DFT results

With PBEsol ΔSCF on r2SCAN+rVV10 geometries, we obtain for a surface Zn atom (bonded to 3 O, and to C of the adsorbate; 1.1 Å below the adsorbate-free surface's top heavy atom) beside intact adsorbed CO on ZnO(0001) (wurtzite, hydroxylated, 5.6 bridging OH/nm²) (coverage 0.92 × 10¹⁴ cm⁻²) (remark: the slab has an unscreened polarization field; the slab's own field lowers the top's lines by roughly 0.2 eV against the substrate's; a bond of the surface opens) a Zn 2p3/2 binding energy shift relative to the substrate peak of 0.14 eV.